Computed values

[MACE-MPA-0 (machine-learned potential)] Cs2SiF6 (Fm-3m), Ga substituting for Si, 1 in 4: ΔE_sub = 4.31 eV
[r²SCAN] Cd4 Hg1 S7 Zn2 (Cm, monoclinic), sulfur-site antimony (site 3 of 7), substitution level 1/21: theoretical width of the largest electronic gap close to EF = 0.575 eV, theoretical energy of the lowest unoccupied state relative to the highest occupied state = 0.428 eV
[r²SCAN] Co1 Ni3 Pt2 (Cm, monoclinic), (010) face, 6.6 Å thin film: theoretical bandgap energy = 0.00 eV
[r²SCAN] Al3 Ca3 Ge2 Pd1 (P-62m, hexagonal): volume per atom = 20.4 Å3/atom